{"formula": "solid Al2(NMe2)4(Me)2", "case": "hypothetical molecular solid isotypic with the gallium analogue, ordered approximant of a disordered crystal, P21/c, Z(primitive) = 4", "xc": "rev-vdW-DF2", "average aluminum–nitrogen bond length [Å]": 1.929, "average aluminum–carbon bond length [Å]": 1.976, "intermolecular d_min(H···H) [Å]": 2.10, "shortest intermolecular d(C···H) [Å]": 2.69, "shortest intermolecular d(N···H) [Å]": 2.77, "shortest intermolecular d(Al···C) [Å]": 4.14}
{"formula": "AlN(10-10) surface with every top-layer Al capped by one NH2 and every top-layer N capped by one H", "case": "reaction N-AlEt2* + H → N-AlEt* + C2H6 (ligand's removal by a hydrogen atom; following N-H* + AlEt3 → N-AlEt2* + C2H6; the grafted Al is bonded to one N and one NH2 of the surface), surface cell area 0.93 nm²", "xc": "transition-state theory on r²SCAN+rVV10", "remark": "not checked against measurements", "common logarithm of the barrier-crossing frequency per free site, in s⁻¹, from the gas at 1 Torr and 100 °C": -2.0, "common logarithm of the barrier-crossing frequency per free site, in s⁻¹, from the gas at 1 Torr and 200 °C": -0.5, "common logarithm of the barrier-crossing frequency per free site, in s⁻¹, from the gas at 1 Torr and 300 °C": 0.5, "common logarithm of the barrier-crossing frequency per free site, in s⁻¹, from the gas at 1 Torr and 400 °C": 1.2, "log10 of the surface reaction rate constant in s⁻¹, starting from the adsorbed state, at 100 °C": 3.0, "log10 of the surface reaction rate constant in s⁻¹, starting from the adsorbed state, at 200 °C": 5.0}
{"formula": "clean (100) face of silicon with p(2×2)-ordered buckled dimers", "case": "band of the umbrella of CH3 bonded to Si (3 modes per cell) at the reacting site after the step SiMe3Cl → SiMe3* + Cl*, 1.2 nm² supercell", "xc": "r²SCAN+rVV10", "remark": "the product may have lower forms", "intensity-weighted mean harmonic frequency [cm-1]": 1250, "ν̃_harm with H replaced by ²H [cm-1]": 988}
{"formula": "initially bare amorphous InGaZnO4 surface after substitution of 2 F for each of 6.0 O atoms per nm²", "case": "reaction O(surface) + 2 HF(g) → 2 F(surface) + H2O(g), surface unit cell of 1.16 nm²", "xc": "RPBE//r²SCAN+rVV10", "remark": "not checked against measurements; one patch of a glass that a learned potential made", "mean energy change of the reaction on going from zero to this coverage [eV]": -1.21, "coverage-averaged reaction energy, 3.4 nm⁻² → this coverage [eV]": -0.95}
{"formula": "amorphous Al2O3 surface with F at an areal density of 7.2 atoms/nm²", "case": "O atom (bonded to 2 H, and to Al of the surface; donating an H bond to F) of intact adsorbed H2O, at a coverage of 0.90/nm²", "xc": "HSE06 ΔSCF on r²SCAN+rVV10 geometries", "remark": "its lab check passed, but had no case like this; one small patch, and a learned potential made the glass; the surface is metastable, as it has a lower form; a bond of the surface opens", "BE(O 1s) relative to E_vac of the surface prior to adsorption (single-line experimental calibration) [eV]": 541.73, "oxygen 1s core-electron binding energy shift (ΔCEBE) from the same level in the substrate [eV]": 4.01}
{"formula": "gas-phase dissociative electron attachment e⁻ + GeMe(OH)2 → Ge(OH)2⁻ + CH3", "xc": "B2GP-PLYP-D3(BJ)//ωB97X-D3(BJ)", "remark": "not checked against measurements", "thermochemical threshold at 0 K [eV]": 0.92}
{"formula": "an adlayer of atomic N on Cu(111)", "case": "0.9 nm² cell", "xc": "rev-vdW-DF2", "remark": "the surface itself rearranges; at best metastable in rev-vdW-DF2; may be far too high, as forms that rebuild the surface were set aside", "Φ at 8.9 adsorbates per nm² [eV]": 5.26, "average QTAIM (Bader) charge per adsorbate at 8.9 nm⁻² [e]": -1.08, "Φ at 11.1 adsorbates per nm² [eV]": 5.64, "average QTAIM (Bader) charge per adsorbate at 11.1 nm⁻² [e]": -1.03}
{"formula": "EtSH adsorbed on fluorinated wurtzite ZnO(10-10), with 11.9 F per nm²", "case": "coverage 0.75 × 10¹⁴ cm⁻², molecular state", "xc": "RPBE-D3//r²SCAN+rVV10", "remark": "not checked against measurements; the surface is metastable, as it has a lower form; a bond of the surface opens", "adsorption energy E_ads (negative = exothermic) [eV]": -1.07}